Calculated properties

| Crystal | Space group | Method | Remark | ΔE_mix vs. P63/mmc ThPt3 and P63/mmc ThAl3 [meV/atom] |
|---|---|---|---|---|
| ThAlPt2 | No. 63 | GGA-PBEsol | doubtful: the cell and its end members may not have kept one structure | -176.8 |